Cd2 Hg2 S2 Se1 Te1 in Pm; HSE06; computed E_gap 0.6 eV